First-principles data

Formula, Symmetry, Theory, Result
AgPtAsS2, "Cmc2_1, orthorhombic", DFT-r2SCAN, maximum longitudinal piezoelectric modulus e 0.52 C/m²; magnitude of the piezoelectric charge constant under hydrostatic pressure 0.1 pC/N; maximum thickness-mode electromechanical coupling coefficient k_t² 0.7 %
strontium bismuth aluminum sulfide (Sr2BiAlS5), "Cmc2_1, orthorhombic", DFT-r2SCAN, maximum longitudinal piezoelectric modulus e 0.38 C/m²; piezoelectric coefficient d_33 maximized over crystal orientation 4.7 pC/N; highest piezoelectric d constant for shear deformation 11.3 pC/N; magnitude of the piezoelectric charge constant under hydrostatic pressure 1.7 pC/N; maximum longitudinal g coefficient 22.2 mV m/N; maximum thickness-mode electromechanical coupling coefficient k_t² 0.7 %
Na4Al3Si3O12I, "P-43n, cubic", DFT-r2SCAN, maximum longitudinal piezoelectric modulus e 0.33 C/m²; piezoelectric coefficient d_33 maximized over crystal orientation 4.6 pC/N; highest piezoelectric d constant for shear deformation 8.0 pC/N; magnitude of the piezoelectric charge constant under hydrostatic pressure 0.0 pC/N; maximum longitudinal g coefficient 95.2 mV m/N; maximum thickness-mode electromechanical coupling coefficient k_t² 2.1 %
half-Heusler TaIrGe, -, DFT-r2SCAN, maximum longitudinal piezoelectric modulus e 0.01 C/m²; piezoelectric coefficient d_33 maximized over crystal orientation 0.0 pC/N; highest piezoelectric d constant for shear deformation 0.1 pC/N; magnitude of the piezoelectric charge constant under hydrostatic pressure 0.0 pC/N; maximum longitudinal g coefficient 0.2 mV m/N; maximum thickness-mode electromechanical coupling coefficient k_t² 0.0 %
Mn2CrTaO6, R3, r2SCAN+U and HSE06, maximum longitudinal piezoelectric modulus e 1.75 C/m²; piezoelectric coefficient d_33 maximized over crystal orientation 10.0 pC/N; highest piezoelectric d constant for shear deformation 9.9 pC/N; magnitude of the piezoelectric charge constant under hydrostatic pressure 3.7 pC/N; maximum longitudinal g coefficient 39.2 mV m/N; maximum thickness-mode electromechanical coupling coefficient k_t² 4.7 %
wurtzite lanthanum nitride, -, DFT-r2SCAN, maximum longitudinal piezoelectric modulus e 1.99 C/m²; piezoelectric coefficient d_33 maximized over crystal orientation 82.8 pC/N; highest piezoelectric d constant for shear deformation 87.0 pC/N; magnitude of the piezoelectric charge constant under hydrostatic pressure 24.1 pC/N; maximum longitudinal g coefficient 234 mV m/N; maximum thickness-mode electromechanical coupling coefficient k_t² 21.4 %
nickel orthotellurate, "R3, rhombohedral", r2SCAN+U and HSE06, maximum longitudinal piezoelectric modulus e 0.38 C/m²; piezoelectric coefficient d_33 maximized over crystal orientation 1.8 pC/N; highest piezoelectric d constant for shear deformation 3.5 pC/N; magnitude of the piezoelectric charge constant under hydrostatic pressure 1.1 pC/N; maximum longitudinal g coefficient 22.0 mV m/N; maximum thickness-mode electromechanical coupling coefficient k_t² 0.6 %
barium niobium oxide (Ba3NbO6), "P1, triclinic", r2SCAN and HSE06, maximum longitudinal piezoelectric modulus e 1.04 C/m²; piezoelectric coefficient d_33 maximized over crystal orientation 13.9 pC/N; highest piezoelectric d constant for shear deformation 37.2 pC/N; magnitude of the piezoelectric charge constant under hydrostatic pressure 4.5 pC/N; maximum longitudinal g coefficient 63.4 mV m/N; maximum thickness-mode electromechanical coupling coefficient k_t² 3.5 %
chalcopyrite In0.5Ga0.5P, "I-42d, tetragonal", DFT-r2SCAN, maximum longitudinal piezoelectric modulus e 0.06 C/m²; piezoelectric coefficient d_33 maximized over crystal orientation 0.5 pC/N; highest piezoelectric d constant for shear deformation 0.9 pC/N; magnitude of the piezoelectric charge constant under hydrostatic pressure 0.0 pC/N; maximum longitudinal g coefficient 4.4 mV m/N; maximum thickness-mode electromechanical coupling coefficient k_t² 0.0 %
AgBiFe2O6(O2), "P1, triclinic", PBEsol+U, maximum longitudinal piezoelectric modulus e 2.73 C/m²; piezoelectric coefficient d_33 maximized over crystal orientation 30.0 pC/N; highest piezoelectric d constant for shear deformation 50.4 pC/N; magnitude of the piezoelectric charge constant under hydrostatic pressure 13.9 pC/N; maximum longitudinal g coefficient 79.6 mV m/N; maximum thickness-mode electromechanical coupling coefficient k_t² 17.3 %
Mn4P6ON12, "I-43m, cubic", r2SCAN and HSE06, maximum longitudinal piezoelectric modulus e 0.19 C/m²; piezoelectric coefficient d_33 maximized over crystal orientation 1.0 pC/N; highest piezoelectric d constant for shear deformation 1.8 pC/N; magnitude of the piezoelectric charge constant under hydrostatic pressure 0.0 pC/N; maximum longitudinal g coefficient 13.7 mV m/N; maximum thickness-mode electromechanical coupling coefficient k_t² 0.2 %
InAl2N3, Cc, DFT-r2SCAN, maximum longitudinal piezoelectric modulus e 0.68 C/m²; piezoelectric coefficient d_33 maximized over crystal orientation 2.3 pC/N; highest piezoelectric d constant for shear deformation 4.1 pC/N; magnitude of the piezoelectric charge constant under hydrostatic pressure 0.2 pC/N; maximum longitudinal g coefficient 27.2 mV m/N; maximum thickness-mode electromechanical coupling coefficient k_t² 1.5 %